Relaxed structures from a DFT study of the reaction H2* → 2 H* on Al/Rh-terminated RhAl(110) precovered with 3.0 N(CH3)2 per nm²

They can include metastable forms and reference structures, such as a clean host or a free molecule. Learned potentials proposed many of the starting structures, and made any amorphous part.

A slab (Al32C6H18N3Rh32), relaxed in rev-vdW-DF2 with the first 32 atoms held:
91
Lattice="10.3569 0 0 -3.4523 9.7646 0 0 0 22.5" pbc="T T F"
Rh 0.863 1.221 6
Al 3.452 1.221 6
Rh 6.042 1.221 6
Al 8.631 1.221 6
Al 0 3.662 6
Rh 2.589 3.662 6
Al 5.178 3.662 6
Rh 7.768 3.662 6
Rh -0.863 6.103 6
Al 1.726 6.103 6
Rh 4.315 6.103 6
Al 6.905 6.103 6
Al -1.726 8.544 6
Rh 0.863 8.544 6
Al 3.452 8.544 6
Rh 6.042 8.544 6
Al 0 0 8.114
Rh 2.589 0 8.114
Al 5.178 0 8.114
Rh 7.768 0 8.114
Rh -0.863 2.441 8.114
Al 1.726 2.441 8.114
Rh 4.315 2.441 8.114
Al 6.905 2.441 8.114
Al -1.726 4.882 8.114
Rh 0.863 4.882 8.114
Al 3.452 4.882 8.114
Rh 6.042 4.882 8.114
Rh -2.589 7.324 8.114
Al 0 7.324 8.114
Rh 2.589 7.324 8.114
Al 5.179 7.324 8.114
Rh 0.868 1.22 10.152
Rh 6.042 1.218 10.204
Al 8.612 1.193 10.239
Al -0.004 3.667 10.231
Rh 2.595 3.683 10.22
Al 5.18 3.671 10.247
Rh 7.788 3.664 10.206
Rh -0.859 6.085 10.191
Al 6.911 6.114 10.232
Al -1.722 8.544 10.197
Rh 0.871 8.549 10.168
Al 3.455 8.528 10.249
Rh 6.015 8.541 10.198
Al 3.471 1.237 10.252
Al 1.713 6.076 10.256
Rh 4.317 6.099 10.254
Rh 2.589 0.002 12.225
Rh 9.517 2.361 12.207
Rh 6.118 4.891 12.23
Rh 2.525 7.298 12.229
Rh -2.559 7.371 12.197
Al 1.761 2.39 12.283
Rh 4.43 2.475 12.332
Rh 0.842 4.761 12.312
Al -0.007 7.341 12.305
Rh 4.213 9.716 12.333
Al -3.428 9.756 12.306
Al 5.126 0.029 12.392
Al 6.961 2.4 12.355
Al 3.373 4.858 12.609
Al -1.73 4.986 12.589
Al 5.263 7.331 12.582
N 4.738 8.402 14.15
N 3.937 3.778 14.156
N -0.595 4.806 14.164
H -0.867 2.672 14.289
H 5.842 4.772 14.302
H 2.805 7.461 14.295
H 2.053 2.92 14.625
H 6.673 9.159 14.643
H -0.453 6.878 14.659
C -0.702 3.564 14.941
C 5.115 4.198 14.928
C 3.555 8.001 14.925
C 3.008 3.169 15.111
C -0.364 5.886 15.13
C 5.694 8.966 15.111
H 5.655 3.333 15.353
H 3.043 8.875 15.369
H 8.768 0.147 15.541
H 3.424 2.241 15.541
H 0.206 3.373 15.538
H 8.793 3.614 15.638
H 0.64 5.804 15.587
H 3.841 7.309 15.743
H 4.815 4.868 15.761
H 2.785 3.874 15.938
H -1.12 5.849 15.941
H 5.873 8.251 15.939
